Computed values

crystal  system  theory  remark  result
hydroxyl-terminated bixbyite In2O3(111) (3.4 bridging OH nm⁻²) with an additional 1.1 HF nm⁻² adsorbed  reaction HF(g) → HF(surface, split or whole), 1.78 nm² slab cell  rev-vdW-DF2//r²SCAN+rVV10  not checked against measurements; a rebuilt layer, which a real surface needn't reach  integral reaction energy at this coverage, averaged from zero coverage -1.36 eV; mean differential reaction energy over the coverage step from 0.6 per nm² to this coverage -1.38 eV
O adsorbed on clean Ru(10-10), coverage 4.4 nm⁻²  reaction 1/2 O2(g) → O(surface), 0.92 nm² slab cell  RPBE//r²SCAN+rVV10  r2SCAN+rVV10 missed its lab check; r2SCAN+rVV10's magnetism here may be an artefact  integral reaction energy at this coverage, averaged from zero coverage -2.43 eV; mean differential reaction energy over the coverage step from 2.2 per nm² to this coverage -2.44 eV
hydroxylated α-Al2O3(0001) (15.3 μ-OH nm⁻²) after adsorbing 2.9 HCl nm⁻²  reaction HCl(g) → HCl(surface, split or whole), 1.37 nm² slab cell  RPBE//r²SCAN+rVV10  not checked against measurements  integral reaction energy at this coverage, averaged from zero coverage -0.31 eV; mean differential reaction energy over the coverage step from 1.5 per nm² to this coverage -0.20 eV
hydroxylated (-111) surface of monoclinic HfO2 (2.3 μ1-OH and 2.3 bridging OH per nm²) with 1.5 HCl per nm² adsorbed  reaction HCl(g) → HCl(surface, split or whole), 1.31 nm² slab cell  rev-vdW-DF2//r²SCAN+rVV10  not checked against measurements  integral reaction energy at this coverage, averaged from zero coverage -1.68 eV; mean differential reaction energy over the coverage step from 0.8 per nm² to this coverage -1.64 eV
RuAl(110) surface carrying 16.0 adsorbed fluorine atoms per nm², with no adsorbates beforehand  reaction F(g) → F(surface), 1.00 nm² slab cell  r²SCAN+rVV10  this method missed its lab check; a rebuilt layer, which a real surface needn't reach; r2SCAN+rVV10's magnetism here may be an artefact  integral reaction energy at this coverage, averaged from zero coverage -5.14 eV
initially bare NiAl(110), after adsorbing 13.0 Cl per nm²  reaction Cl(g) → Cl(surface), 0.92 nm² cell  rev-vdW-DF2//r²SCAN+rVV10  r2SCAN+rVV10 missed its lab check; a rebuilt layer, which a real surface needn't reach  integral reaction energy at this coverage, averaged from zero coverage -3.30 eV
Si(111):Cl with one Cl on every top-layer Si atom, plus 6.9 adsorbed Cl per nm²  reaction HCl(g) → Cl(surface) + 1/2 H2(g), 1.15 nm² slab cell  r²SCAN+rVV10  this method missed its lab check on metals; a rebuilt layer, which a real surface needn't reach  integral reaction energy at this coverage, averaged from zero coverage -0.30 eV
initially bare CoSi2(111), ending in a Si-Co-Si trilayer, after adsorbing 12.8 F per nm²  reaction HF(g) → F(surface) + 1/2 H2(g), 1.10 nm² cell  r²SCAN+rVV10  not checked against measurements; a rebuilt layer, which a real surface needn't reach  integral reaction energy at this coverage, averaged from zero coverage -1.47 eV
low-quartz SiO2(0001), initially bare with surface Si-O-Si linkages, after 3.5 O per square nanometer are each substituted with 2 F  reaction O(surface) + F2(g) → 2 F(surface) + 1/2 O2(g), 1.44 nm² slab cell  RPBE//r²SCAN+rVV10  not checked against measurements; a rebuilt layer, which a real surface needn't reach  integral reaction energy at this coverage, averaged from zero coverage -4.54 eV
germanium (100) surface, initially bare with p(2×2) buckled dimers, with 9.4 × 10¹⁴ N atoms/cm² adsorbed  reaction 1/2 N2(g) → N(surface), 1.28 nm² slab cell  rev-vdW-DF2//r²SCAN+rVV10  r2SCAN+rVV10 missed its lab check on metals; a rebuilt layer, which a real surface needn't reach  integral reaction energy at this coverage, averaged from zero coverage 0.18 eV; mean differential reaction energy over the coverage step from 6.2 per nm² to this coverage 0.20 eV
H adsorbed on clean Al(110), coverage 17.8 nm⁻²  reaction 1/2 H2(g) → H(surface), 0.90 nm² slab cell  RPBE//r²SCAN+rVV10  r2SCAN+rVV10 missed its lab check; a rebuilt layer, which a real surface needn't reach  integral reaction energy at this coverage, averaged from zero coverage 0.14 eV; mean differential reaction energy over the coverage step from 13.3 per nm² to this coverage 0.19 eV
initially bare Cu(111), after adsorbing 13.7 F per nm²  reaction HF(g) → F(surface) + 1/2 H2(g), 0.66 nm² cell  RPBE//r²SCAN+rVV10  r2SCAN+rVV10 missed its lab check; a rebuilt layer, which a real surface needn't reach  integral reaction energy at this coverage, averaged from zero coverage 0.42 eV
4H-SiC(0001), with one H on each top Si atom, after replacing 1.0 H per nm² by F  reaction H(surface) + 1/2 F2(g) → F(surface) + 1/2 H2(g), 0.98 nm² slab cell  HSE06//r²SCAN+rVV10  r2SCAN+rVV10 missed its lab check on metals; on the hexagonally stacked one of this polytype's two terraces  integral reaction energy at this coverage, averaged from zero coverage -4.07 eV
originally bare rutile-type TiO2(110) slab with 0.9 O nm⁻² removed and 2 F added in place of each  reaction O(surface) + F2(g) → 2 F(surface) + 1/2 O2(g), 1.15 nm² slab cell  r²SCAN+rVV10  not checked against measurements; a rebuilt layer, which a real surface needn't reach; sensitive to the slab's thickness  integral reaction energy at this coverage, averaged from zero coverage -5.20 eV
O-substituted β-Si3N4(10-10) (initially bare, 2 N → 3 O per site, 6.0 sites/nm²)  reaction 2 N(surface) + 3/2 O2(g) → 3 O(surface) + N2(g), 1.32 nm² slab cell  RPBE//r²SCAN+rVV10  not checked against measurements; the slab may be too thin  integral reaction energy at this coverage, averaged from zero coverage -10.20 eV
HCl/β-Ga2O3(010) (reconstructed, initially bare, HCl coverage 15.3 nm⁻²)  reaction HCl(g) → HCl(surface, split or whole), 1.37 nm² slab cell  r²SCAN+rVV10  not checked against measurements; a rebuilt layer, which a real surface needn't reach  integral reaction energy at this coverage, averaged from zero coverage -1.09 eV; mean differential reaction energy over the coverage step from 10.2 per nm² to this coverage -0.10 eV
initially bare Mo(100), after adsorbing 7.6 S per nm²  reaction 1/2 S2(g) → S(surface), 0.79 nm² cell  rev-vdW-DF2//r²SCAN+rVV10  r2SCAN+rVV10 missed its lab check; r2SCAN+rVV10's magnetism here may be an artefact  integral reaction energy at this coverage, averaged from zero coverage -3.74 eV; mean differential reaction energy over the coverage step from 5.1 per nm² to this coverage -2.62 eV
fluorinated wurtzite ZnO(0001) (5.6 bridging F/nm²) after substitution of 5.5 O/nm² by 2 F each  reaction O(surface) + F2(g) → 2 F(surface) + 1/2 O2(g), 1.08 nm² slab cell  r²SCAN+rVV10  not checked against measurements; the polar slab has an unscreened field  integral reaction energy at this coverage, averaged from zero coverage -4.93 eV
initially clean m-ZrO2(-111) after O → 2 Cl exchange at 1.5 O sites per nm²  reaction O(surface) + 2 HCl(g) → 2 Cl(surface) + H2O(g), 1.33 nm² slab cell  r²SCAN+rVV10  not checked against measurements  integral reaction energy at this coverage, averaged from zero coverage -2.34 eV; mean differential reaction energy over the coverage step from 0.8 per nm² to this coverage -2.24 eV
Cl adsorbed on clean Ir(111), coverage 5.2 nm⁻²  reaction 1/2 Cl2(g) → Cl(surface), 0.76 nm² slab cell  rev-vdW-DF2//r²SCAN+rVV10  r2SCAN+rVV10 missed its lab check  integral reaction energy at this coverage, averaged from zero coverage -1.68 eV; mean differential reaction energy over the coverage step from 3.9 per nm² to this coverage -1.58 eV
initially bare cubic TaN(100), after replacing 7.8 N per nm² by O  reaction N(surface) + 1/2 O2(g) → O(surface) + 1/2 N2(g), 0.77 nm² cell  rev-vdW-DF2//r²SCAN+rVV10  not checked against measurements; a rebuilt layer, which a real surface needn't reach; the starting surface has a lower form  integral reaction energy at this coverage, averaged from zero coverage -2.42 eV
initially bare Pt(110), after adsorbing 2.3 Cl per nm²  reaction HCl(g) → Cl(surface) + 1/2 H2(g), 0.87 nm² cell  RPBE//r²SCAN+rVV10  r2SCAN+rVV10 missed its lab check; its electronic state is in doubt; r2SCAN+rVV10's magnetism here may be an artefact  integral reaction energy at this coverage, averaged from zero coverage -0.68 eV
Cl-doped monolayer MoS2, Cl substituting for S at 8.6 nm⁻²  reaction S(surface) + HCl(g) + 1/2 H2(g) → Cl(surface) + H2S(g), 1.40 nm² slab cell  rev-vdW-DF2//r²SCAN+rVV10  not checked against measurements; a rebuilt layer, which a real surface needn't reach  integral reaction energy at this coverage, averaged from zero coverage 1.30 eV; mean differential reaction energy over the coverage step from 5.7 per nm² to this coverage 0.68 eV
initially bare TiN(100), after replacing 2.8 N per nm² by 3 Cl each  reaction N(surface) + 3/2 Cl2(g) → 3 Cl(surface) + 1/2 N2(g), 0.71 nm² cell  r²SCAN+rVV10  not checked against measurements; a rebuilt layer, which a real surface needn't reach  integral reaction energy at this coverage, averaged from zero coverage -5.14 eV
initially bare InP(110), after adsorbing 5.4 F per nm²  reaction HF(g) → F(surface) + 1/2 H2(g), 1.47 nm² cell  rev-vdW-DF2//r²SCAN+rVV10  r2SCAN+rVV10 missed its lab check on metals; a rebuilt layer, which a real surface needn't reach  integral reaction energy at this coverage, averaged from zero coverage -0.58 eV
HBr/a-InGaZnO4 (coverage 1.7 nm⁻², clean starting surface)  reaction HBr(g) → HBr(surface, split or whole), 1.16 nm² slab cell  HSE06//r²SCAN+rVV10  not checked against measurements; a rebuilt layer, which a real surface needn't reach; one patch of a glass that a learned potential made  integral reaction energy at this coverage, averaged from zero coverage -2.36 eV; mean differential reaction energy over the coverage step from 0.9 per nm² to this coverage -2.16 eV
initially bare Ni(100), after adsorbing 16.7 S per nm²  reaction 1/2 S2(g) → S(surface), 0.96 nm² cell  RPBE//r²SCAN+rVV10  r2SCAN+rVV10 missed its lab check; a rebuilt layer, which a real surface needn't reach; its electronic state is in doubt  integral reaction energy at this coverage, averaged from zero coverage -1.66 eV; mean differential reaction energy over the coverage step from 12.5 per nm² to this coverage -1.21 eV
F-covered diamond(100) at 15.8 F atoms/nm², starting from the clean (2×1) symmetric-dimer surface  reaction HF(g) → F(surface) + 1/2 H2(g), 1.01 nm² slab cell  HSE06//r²SCAN+rVV10  r2SCAN+rVV10 missed its lab check on metals; r2SCAN+rVV10's magnetism here may be an artefact  integral reaction energy at this coverage, averaged from zero coverage -0.81 eV
initially bare Pd(110), after adsorbing 14.0 Cl per nm²  reaction Cl(g) → Cl(surface), 0.86 nm² cell  RPBE//r²SCAN+rVV10  r2SCAN+rVV10 missed its lab check; a rebuilt layer, which a real surface needn't reach; its electronic state is in doubt; r2SCAN+rVV10's magnetism here may be an artefact  integral reaction energy at this coverage, averaged from zero coverage -2.18 eV
H adsorbed on clean Rh(111), coverage 8.0 nm⁻²  reaction 1/2 H2(g) → H(surface), 0.75 nm² slab cell  r²SCAN+rVV10  this method missed its lab check; its electronic state is in doubt; r2SCAN+rVV10's magnetism here may be an artefact  integral reaction energy at this coverage, averaged from zero coverage -0.62 eV; mean differential reaction energy over the coverage step from 5.4 per nm² to this coverage -0.60 eV
fluorinated MgO(111) surface (13.1 bridging F/nm²) after substitution of 1.1 O/nm² with 2 F per O  reaction O(surface) + 2 HF(g) → 2 F(surface) + H2O(g), 0.92 nm² slab cell  RPBE//r²SCAN+rVV10  not checked against measurements; a rebuilt layer, which a real surface needn't reach  integral reaction energy at this coverage, averaged from zero coverage -0.49 eV
GaN(0001), with OH on three in four of the top Ga atoms and H2O on the rest, after replacing 2.9 OH per nm² by Cl  reaction OH(surface) + 1/2 Cl2(g) → Cl(surface) + 1/2 O2(g) + 1/2 H2(g), 1.05 nm² cell  r²SCAN+rVV10  not checked against measurements; the polar slab has an unscreened field; the starting surface has a lower form  integral reaction energy at this coverage, averaged from zero coverage 0.95 eV